Computed values

In₃AlO₆ (R3), neutral In vacancy (site 3 of 3), 40-atom cell, from the pure elements by PET-OMat-S+D3(BJ) (machine-learned potential) → formation enthalpy 8.28 eV